hexagonal ZrRuSi(112̄1) [P6̄2m] was studied in r2SCAN, where its surface energy γ equals 2.08 J/m2.
Within r2SCAN, cubic Mg₃Rh₄As(211) [Im3̄m] is found to have a surface energy γ of 1.73 J/m2.
Within r2SCAN, tetragonal Ni₄Pt₅(211) [I4/mmm] is found to have a surface energy γ of 2.00 J/m2.
monoclinic Cs₂PbTe₃(010) [C2/m] was studied in r2SCAN+rVV10, where its surface energy γ equals 0.22 J/m2.
The (12-1) surface of Mg7HgCd8Te4Se12 [P1] was studied in r2SCAN, where its surface energy γ equals 0.38 J/m2.
Within r2SCAN, tetragonal PrEu₂(001) [I4/mmm] is found to have a surface energy γ of 0.49 J/m2.
Within r2SCAN+rVV10, orthorhombic Zr₂Ga₃(151) [Fdd2] is found to have a surface energy γ of 1.89 J/m2.
The (301) surface of Tb2MgGe2 [P4/mbm] was studied in r2SCAN, where its surface energy γ equals 1.33 J/m2.
orthorhombic AgTe₅(021) [Cmcm] was studied in r2SCAN+rVV10, where its surface energy γ equals 0.38 J/m2.
Within r2SCAN+rVV10, chalcopyrite CuAlS₂(211) [I4̄2d] is found to have a surface energy γ of 0.91 J/m2.
The (11-20) surface of BiSc(BO3)2 [R-3] was studied in r2SCAN+rVV10, where its surface energy γ equals 0.97 J/m2.
Within r2SCAN, orthorhombic Rh₁₃Pt₃(100) [Amm2] is found to have a surface energy γ of 2.46 J/m2.
Within r2SCAN, monoclinic Th₅Rh₂(401̄) [C2/c] is found to have a surface energy γ of 1.31 J/m2.
Within r2SCAN, tetragonal Sr₅Bi₂O₂(102) [P4/mmm] is found to have a surface energy γ of 0.67 J/m2.
Within r2SCAN, monoclinic Sc₃SiSe₂(101̄) [C2/c] is found to have a surface energy γ of 0.68 J/m2.
The (110) surface of Sc2RuRh [Fm-3m] was studied in r2SCAN, where its surface energy γ equals 2.05 J/m2.
Within r2SCAN+rVV10, tetragonal CuZnAuSnSe₄(001) [I4̄] is found to have a surface energy γ of 0.52 J/m2.
The (112) surface of NdGaSb2 [I-42d] was studied in r2SCAN, where its surface energy γ equals 0.69 J/m2.
tetragonal Tl₂AsSe(001) [P4/mmm] was studied in r2SCAN, where its surface energy γ equals 0.27 J/m2.
Within LDA, orthorhombic Mg₃Rh₃Ga(110) [Cmmm] (another termination) is found to have a surface energy γ of 1.55 J/m2.
Within r2SCAN, monoclinic FePdSb₆(010) [C2/m] (spin-unpolarized) is found to have a surface energy γ of 0.79 J/m2.
hexagonal SrPd₆Ga₄(303̄1) [P6̄m2] was studied in r2SCAN, where its surface energy γ equals 1.26 J/m2.
hexagonal YZnSn(101̄3) [P6₃/mmc] was studied in r2SCAN, where its surface energy γ equals 1.16 J/m2.
Within r2SCAN, the (310) surface of Zn2GeO4 [Pnma] is found to have a surface energy γ of 0.85 J/m2.
The (10-11) surface of V5P3N [P63/mcm] was studied in r2SCAN, where its surface energy γ equals 1.49 J/m2.
hexagonal Zr₅Sn₃O(0001) [P6₃/mcm] was studied in r2SCAN, where its surface energy γ equals 1.40 J/m2.
monoclinic AgCdAlTe₃(100) [Cm] was studied in r2SCAN+rVV10 (remark: may be polar), where its surface energy γ equals 0.44 J/m2.
orthorhombic Cu₄Se₅S(021) [Pmmn] was studied in r2SCAN, where its surface energy γ equals 0.31 J/m2.
Within r2SCAN, calcium ferrite-type SrSc₂O₄(410) is found to have a surface energy γ of 1.39 J/m2.
hexagonal YRu₃Si₂(101̄0) [P6/mmm] was studied in PBEsol, where its surface energy γ equals 2.24 J/m2.
Within r2SCAN, the (11-1) surface of GdTaO4 [P2/c] is found to have a surface energy γ of 0.92 J/m2.
Within r2SCAN, the (210) surface of marcasite FeS2 [Pnnm] (no spin) is found to have a surface energy γ of 1.51 J/m2.